compound	space group	system	theory	remark	hafnium-177 hyperfine interaction tensor eigenvalue closest to zero [MHz]	hafnium-177 hyperfine interaction tensor eigenvalue with the middle absolute value [MHz]	largest-magnitude principal value of the ¹⁷⁷Hf hyperfine tensor [MHz]
baddeleyite-type HfO2	-	pair made of substitutional Sc on the Hf site and substitutional Y on the Hf site (Sc_Hf–Y_Hf), charge -1, spin 1/2, about C1 symmetry, nucleus: Hf with 7 O at 2.02 to 2.21 Å, 2.17 Å from the atom with the most spin	HSE	this charge is never the stable one; the isotropic part lacks core polarization	-16.4	-17.2	-19.1
ordered Hf0.5Zr0.5O2	Pc, monoclinic	pair made of substitutional Sr on the Hf site and substitutional Sr on the Hf site (Sr_Hf–Sr_Hf), polar orthorhombic phase, Hf and Zr in alternate (001) planes, charge -1, spin 1/2, about C1 symmetry, nucleus: Hf with 7 O at 2.04 to 2.28 Å, 3.11 Å from the atom with the most spin	HSE	this charge is never the stable one; the isotropic part lacks core polarization	-4.92	-5.05	-5.76